DFT results

Y6CoBr10 [P-1] by r2SCAN+rVV10 → bulk modulus 24 GPa
CaZnSnAs2 [No. 36] by r2SCAN → bulk modulus 46 GPa
cubic Laves phase HfMo2 by r2SCAN → bulk modulus 205 GPa
KMnBi [No. 129] by r2SCAN+rVV10 → bulk modulus 25 GPa
SrCu2GaSi [No. 44] by r2SCAN → bulk modulus 79 GPa
Hf6AlN [R-3] by r2SCAN → bulk modulus 131 GPa
CaMg2Au4Zn [No. 166] by r2SCAN → bulk modulus 67 GPa
Sc4Ag2ZnAl [No. 166] by r2SCAN → bulk modulus 85 GPa
Au2NbAl [No. 123] by r2SCAN → bulk modulus 170 GPa
MnBC5O5Cl2 [No. 43] by r2SCAN+U+rVV10 → bulk modulus 11 GPa
LuTiGe [No. 129] by r2SCAN → bulk modulus 100 GPa
CoPS [No. 198] by r2SCAN → bulk modulus 159 GPa
Ba3ZnIn [No. 63] by r2SCAN+rVV10 → bulk modulus 17 GPa
KCu4S3 [No. 123] by r2SCAN → bulk modulus 52 GPa
Ni2MnTe3 [No. 11] by r2SCAN+rVV10 → bulk modulus 32 GPa
tetragonal zircon BiVO4 [No. 141] by r2SCAN → bulk modulus 125 GPa; vs experiment: BiVO4 (C2/c): bulk modulus = 150 GPa